First-principles data

DFT-r2SCAN predicts that HfSnGe2O8(100) (Cmmm) (9.7 Å film) has a valence band maximum below the vacuum level of 8.06 eV.
HISS gives Zr4CrZn3(110) (P4/mmm) (9.3 Å film) (remark: doubtful) a work function φ of 4.05 eV.
r2SCAN+D3(BJ)-ATM gives an O dopant on a N site in HfTiN (P3m1) (1 in 9) a density of electronic states g(E) within roughly 0.4 eV on either side of the Fermi level of 0.661 states/eV per atom.
PBEsol+DMFT gives VSn2TaTe2Se6 (Pm) a largest local d moment surviving at long times in the paramagnet of 1.558 μ_B, an instantaneous d-shell moment (maximum over sites) of 2.268 μ_B and a quasiparticle mass enhancement 1/Z of 1.870.
DFT-HSE06 predicts that Mg4Pt2GaSi(11-20) (P-6m2) (6.5 Å film) has a density of electronic states g(E) within roughly 0.2 eV on either side of the Fermi level of 0.420 states/eV per atom.
DFT (LDA) predicts that SrCuGe (I41md) has a density of electronic states g(E) within roughly 0.2 eV on either side of the Fermi level of 0.482 states/eV per atom.
DFT-HSE06 gives TiCoAl(010) (Cmcm) (10.4 Å film) a work function φ of 4.38 eV.
DFT-PBEsol predicts that Zr2GaSeS3 (C2/m) has a density of electronic states g(E) within roughly 0.4 eV on either side of the Fermi level of 0.328 states/eV per atom and an energy of mixing ΔE_mix (reference states: Zr2GaSe4 and Zr2GaS4, both in space group P2/m) of 2.520 meV per atom.
TASK gives Cd2Hg5Te7 (I-4m2) a computed ε(lowest unoccupied) − ε(highest occupied) of 0.179 eV.
DFT-HSE06 gives a Mn dopant on a Ti site (6-fold site) in Ti3Ni4Si4 (C2/m) (1 in 9) (remark: doubtful: it includes the strain energy of another functional's geometry) a substitution energy of 1.62 eV.
r2SCAN+D3(BJ) predicts that an ultrathin sheet of Hf3Se2 (I4/mmm) (1 layer) (remark: doubtful) has a work function φ of 3.87 eV.
DFT-PBEsol predicts that a Ni dopant on a Cu site (site 2 of 2) in kesterite Cu2ZnGeS4 (I-4) (25% Ni) has a computed ε(lowest unoccupied) − ε(highest occupied) of 0.000 eV.
DFT-r2SCAN gives Si substituting for Ge in La2NiGeO6 (C2/m) (1 in 4) (remark: not the ground state) a substitution energy of -3.06 eV.
DFT-HSE06 predicts that LiBiF4(001) (I41/a) (11.2 Å film) has a mean NN distance of 1.971 Å, a vertical distance between the film's topmost and bottommost nuclei of 10.09 Å and a closest atom–atom distance of 1.853 Å.
PET-MAD-S 1.6 (machine-learned potential) predicts that Zr2Ge (I4/mcm) (remark: without LO-TO splitting) has a highest phonon wavenumber at q = 0 (without LO–TO splitting) of 240 cm⁻¹.
DFT-HSE06 gives RhIn4(001) (P4/mmm) (6.0 Å film) a density of electronic states g(E) within roughly 0.2 eV on either side of the Fermi level of 0.765 states/eV per atom.
rVV10 predicts that an ultrathin sheet of NbTe5 (Cmcm) (1 layer) has a work function φ of 4.35 eV.
DFT (LDA) gives a neutral missing Ca atom in CaPd3S4 (Pm-3n) (32-atom cell) (remark: doubtful: the moment doesn't fit the electron count, so bands are partly filled on this k-mesh) a computed ε(lowest unoccupied) − ε(highest occupied) of 0.000 eV.
DFT-HSE06 gives the (11-20) surface of K4BeP2 (R-3m) (5.5 Å film) an electron affinity χ of 1.15 eV.
BEEF-vdW gives Zr2ZnAl(010) (Amm2) (5.0 Å film) a density of electronic states g(E) within roughly 0.2 eV on either side of the Fermi level of 1.264 states/eV per atom.
DFT (LDA) gives the (010) surface of In2GaAl2As5 (Imm2) (6.2 Å film) a valence band maximum below the vacuum level of 5.17 eV.
DFT-HSE06 predicts that Ca2Cr3O8 (C2/m) has a magnetic moment per atom of 0.46 Bohr magnetons per atom.
DFT-r2SCAN predicts that Cl substituting for Se (next to 2 Ta and 1 W) in TaWS3Se (P1) (1 in 4) (remark: doubtful: it includes the strain energy of another functional's geometry) has a substitution energy of -0.91 eV.
r2SCAN+SOC gives LaY4Au5(110) (P4/mmm) (5.0 Å film) (remark: doubtful: it includes the strain energy of another functional's geometry) a surface energy γ of 1.00 J/m2.
SG4 predicts that a Cd dopant on a Sb site (5-fold site) in Sr2Rh4BiSb3 (C222) (1 in 9) (remark: doubtful: it includes the strain energy of another functional's geometry) has a substitution energy of 1.69 eV.
DFT-HSE06 gives a Cd dopant on an In site in RhPdIn2 (P4/mmm) (1 in 16) a density of electronic states g(E) within roughly 0.4 eV on either side of the Fermi level of 0.307 states/eV per atom.
PET-OMat-S (machine-learned potential) gives a neutral missing Hf atom in Hf2ZrNbN4 (P4/mmm) (32-atom cell, from the pure elements) a formation energy of 2.31 eV.
TASK predicts that a Ge dopant on a Ni site (site 3 of 3) in Ba6Ni5O15 (R32) (1 in 5) has a net magnetic moment of the simulation cell (spin only) of 1.988 μ_B and a largest single-site spin moment (m_max) of 1.645 μ_B.
r2SCAN+D4 predicts that a neutral missing Te atom (next to 3 Ga) in Ga2AlTe3 (C2/m) (36-atom cell) has a computed largest E_g near the Fermi energy of 1.063 eV and a computed ε(lowest unoccupied) − ε(highest occupied) of 1.063 eV.
MS0 gives a W dopant on a Nb site in Ta2NbCN2 (P3m1) (1 in 4) a density of electronic states g(E) within roughly 0.4 eV on either side of the Fermi level of 0.359 states/eV per atom.
DFT-r2SCAN gives Sc5CoAg4(110) (P4/mmm) (4.6 Å film) a mean NN distance of 2.702 Å, a vertical distance between the film's topmost and bottommost nuclei of 2.467 Å and a closest atom–atom distance of 2.484 Å.
SOGGA predicts that the (10-11) surface of Cu2SnP2 (P-3m1) (8.8 Å film) has a density of electronic states g(E) within roughly 0.2 eV on either side of the Fermi level of 0.444 states/eV per atom.